Calculated properties

## gaseous InBr3(NCMe), name: (acetonitrile)tribromoindium
G0W0@ωB97X-D3(BJ)//ωB97X-D3(BJ) results
remark: not checked against measurements
ionisation energy of occupied level 2, counted from the highest, degenerate levels grouped: 10.2 eV
ionisation energy of occupied level 3, counted from the highest, degenerate levels grouped: 10.6 eV
ionisation energy of occupied level 4, counted from the highest, degenerate levels grouped: 11.4 eV
ionisation energy of occupied level 5, counted from the highest, degenerate levels grouped: 13.2 eV
ionisation energy of occupied level 6, counted from the highest, degenerate levels grouped: 14.5 eV
ionisation energy of occupied level 7, counted from the highest, degenerate levels grouped: 16.9 eV

## gaseous In(acac)3, name: tris(acetylacetonato)indium
G0W0@ωB97X-D3(BJ)//ωB97X-D3(BJ) results
remark: not checked against measurements
ionisation energy of occupied level 2, counted from the highest, degenerate levels grouped: 9.4 eV
ionisation energy of occupied level 3, counted from the highest, degenerate levels grouped: 9.8 eV
ionisation energy of occupied level 4, counted from the highest, degenerate levels grouped: 10.7 eV
ionisation energy of occupied level 5, counted from the highest, degenerate levels grouped: 11.3 eV
ionisation energy of occupied level 6, counted from the highest, degenerate levels grouped: 12.1 eV
ionisation energy of occupied level 7, counted from the highest, degenerate levels grouped: 12.7 eV

## gaseous SbHCl2, name: dichlorohydridoantimony
G0W0@ωB97X-D3(BJ)//ωB97X-D3(BJ) results
remark: not checked against measurements
ionisation energy of occupied level 2, counted from the highest, degenerate levels grouped: 11.8 eV
ionisation energy of occupied level 3, counted from the highest, degenerate levels grouped: 12.0 eV
ionisation energy of occupied level 4, counted from the highest, degenerate levels grouped: 12.8 eV
ionisation energy of occupied level 5, counted from the highest, degenerate levels grouped: 13.7 eV
ionisation energy of occupied level 6, counted from the highest, degenerate levels grouped: 13.8 eV
ionisation energy of occupied level 7, counted from the highest, degenerate levels grouped: 18.7 eV

## gaseous Sb(OMe)3, name: trimethoxoantimony
G0W0@ωB97X-D3(BJ)//ωB97X-D3(BJ) results
remark: not checked against measurements
ionisation energy of occupied level 2, counted from the highest, degenerate levels grouped: 10.3 eV
ionisation energy of occupied level 3, counted from the highest, degenerate levels grouped: 10.6 eV
ionisation energy of occupied level 4, counted from the highest, degenerate levels grouped: 10.9 eV
ionisation energy of occupied level 5, counted from the highest, degenerate levels grouped: 11.2 eV
ionisation energy of occupied level 6, counted from the highest, degenerate levels grouped: 11.7 eV
ionisation energy of occupied level 7, counted from the highest, degenerate levels grouped: 12.8 eV

## gaseous TeH(NiPr2), name: (diisopropylamido)hydridotellurium
G0W0@ωB97X-D3(BJ)//ωB97X-D3(BJ) results
remark: not checked against measurements
ionisation energy of occupied level 2, counted from the highest, degenerate levels grouped: 8.3 eV
ionisation energy of occupied level 3, counted from the highest, degenerate levels grouped: 10.8 eV
ionisation energy of occupied level 4, counted from the highest, degenerate levels grouped: 11.6 eV
ionisation energy of occupied level 5, counted from the highest, degenerate levels grouped: 12.0 eV
ionisation energy of occupied level 6, counted from the highest, degenerate levels grouped: 12.1 eV
ionisation energy of occupied level 7, counted from the highest, degenerate levels grouped: 12.6 eV

## gaseous AlCl3(PMe3), name: trichloro(trimethylphosphine)aluminium
G0W0@ωB97X-D3(BJ)//ωB97X-D3(BJ) results
remark: not checked against measurements
ionisation energy of occupied level 2, counted from the highest, degenerate levels grouped: 10.9 eV
ionisation energy of occupied level 3, counted from the highest, degenerate levels grouped: 11.3 eV
ionisation energy of occupied level 4, counted from the highest, degenerate levels grouped: 11.6 eV
ionisation energy of occupied level 5, counted from the highest, degenerate levels grouped: 12.4 eV
ionisation energy of occupied level 6, counted from the highest, degenerate levels grouped: 12.8 eV
ionisation energy of occupied level 7, counted from the highest, degenerate levels grouped: 13.3 eV